Computed values

According to HSE06 on r²SCAN geometries, an O atom (bonded to 2 Ga and 1 Zn; 3.34 Å from the defect) at an O vacancy (charge 0; the missing O was bonded to 2 Ga and 1 Zn; nearest metals Ga at 1.4 Å, Ga at 1.6 Å, Zn at 2.2 Å, Ga at 3.3 Å and In at 3.3 Å) in amorphous InGaZnO$_{4}$ with a low mass density of 5.24 g cm⁻³ (remark: such values missed their lab check; a learned potential made the glass) has a ¹⁷O quadrupole coupling constant (C_Q) of 4.00 MHz.